Simulation summary

We ran HSE on Ba$_{2}$PRh (space group R3m) and found that its theoretical band gap is 0.00 eV.
When dirubidium chromium tetrachloride (space group Cmce) is calculated with r2SCAN+U+rVV10, the theoretical band gap is 1.28 eV.
When Li$_{5}$Ni$_{3}$O$_{10}$Ti$_{2}$ (space group P$\bar{1}$) is calculated with r2SCAN+U, the theoretical band gap is 0.71 eV.
We ran HSE on AgAm$_{2}$Cl$_{8}$ (space group C2/m) and found that its theoretical band gap is 0.96 eV.